Calculated properties

Ge(100) (2×1) reconstructed surface with every dimer atom capped by one H, reaction SiH3Me → SiH2Me* + H* (SiH3Me = methylsilane), lateral cell area 1.28 nm², under 10 Pa of gas by transition-state theory on r2SCAN+rVV10 (remark: this method missed its lab check on sticking probabilities; with estimated vibrations) → log10 of the first-order pre-exponential factor for reaction of the adsorbed species in s⁻¹ at 250 °C 12.7, log10 of the rate constant from the adsorbed state in s⁻¹ at 250 °C -5.2